r²SCAN+rVV10 gives a cluster of 4 cobalt atoms on the bare La2O3(0001) surface, hexagonal polymorph (lowest heaped or upright form) a shortest Co-Co internuclear distance in the cluster of 2.25 Å, a nearest-neighbour distance to surface O of 1.84 Å, a sum of the Bader charges of the cluster atoms of 0.18 e, a net Hirshfeld spin moment of the cluster of 6.2 Bohr magnetons and a cluster/support interaction energy with the isolated cluster kept at its adsorbed geometry (positive for attraction) of 4.83 eV.